Calculated properties

DFT (PBEsol) predicts that Sc₃RuIr₂Pb₃ (P6̄2m) (remark: doubtful) has a DOS within ~0.2 eV of E_F of 0.492 states/eV per atom.